Simulation summary

bare Si(100) p(2x2) slab with tilted dimers, one impact of a neutral 75 eV Ar atom, incident perpendicular to a 0 K slab, targeted 0.1 Å from the uppermost Si atom, undeflected path passing 0.10 Å from a top Si atom and 1.82 Å from one 1.4 Å below the top / PBEsol on r2SCAN geometries (remark: not checked against measurements; one trajectory, not a mean) / lasting change in total energy on going from the undisturbed target and free incident particle to the relaxed target plus any departed particles at rest: 6.16 eV